Q: What does r²SCAN+rVV10 give for a Hf atom (bonded to 4 Cl, and to 2 O of the surface) of intact adsorbed HfCl4 on hydroxylated (-111) surface of monoclinic HfO2 (2.3 terminal OH/nm², 2.3 bridging OH/nm², 2.3 H2O/nm²) (adsorption density 0.76 nm⁻²) (remark: a bond of the surface opens)?
A: The minimum Hf–Cl bond length is 2.37 Å, the Hf-Cl bond length (max) is 2.52 Å, the minimum adsorbate–substrate bond length d(Hf–O) is 2.11 Å, the d_max(Hf–O) to the surface is 2.16 Å and the perpendicular height above the outermost heavy atom of the adsorbate-free substrate is 0.9 Å.